Simulation summary

At the PBEsol+DMFT level, the neutral oxygen self-interstitial (O_i) in CrNbO6Sr2 (C2/m, monoclinic) (30-atom cell) (remark: not the ground state) shows a long-time d-shell moment in the paramagnet (maximum over sites) of 2.881 μB and a largest instantaneous d-electron local moment of 3.042 μB.
At the PBEsol+DMFT level, the (100) surface of SrCoNiP2 (I-4m2) (5.7 Å film) shows a long-time d-shell moment in the paramagnet (maximum over sites) of 0.204 μB, a largest instantaneous d-electron local moment of 1.404 μB and an effective mass enhancement of 1.226.
According to PBEsol+DMFT, the (10-10) Bi2PTi6 surface (P-62m, hexagonal) (6.3 Å film) has a long-time d-shell moment in the paramagnet (maximum over sites) of 0.480 μB, a largest instantaneous d-electron local moment of 1.726 μB and an effective mass enhancement of 1.405.
At the PBEsol+DMFT level, AuNbTi (P4/nmm, tetragonal) shows a long-time d-shell moment in the paramagnet (maximum over sites) of 0.124 μB, a largest instantaneous d-electron local moment of 1.751 μB and an effective mass enhancement of 1.144.
According to PBEsol+DMFT, a zirconium-for-hafnium substitution (Zr_Hf) (next to 6 N) in CHf2N2V (P3m1, trigonal) (1 in 8) (remark: doubtful: the cells may differ in a second way, such as a distortion that only some of them made, so their differences needn't come from the stated change) has a long-time d-shell moment in the paramagnet (maximum over sites) of 0.464 μB and a largest instantaneous d-electron local moment of 1.844 μB.
According to PBEsol+DMFT, Cd2HgMnTe4 (Pmm2, orthorhombic) has a long-time d-shell moment in the paramagnet (maximum over sites) of 4.812 μB and a largest instantaneous d-electron local moment of 4.833 μB.
According to PBEsol+DMFT, Ca2Ge2Mn (C2/m, monoclinic) has a long-time d-shell moment in the paramagnet (maximum over sites) of 3.174 μB and a largest instantaneous d-electron local moment of 3.390 μB.
According to PBEsol+DMFT, Fe4Mn3 (R3, rhombohedral) has a long-time d-shell moment in the paramagnet (maximum over sites) of 1.718 μB and a largest instantaneous d-electron local moment of 2.579 μB.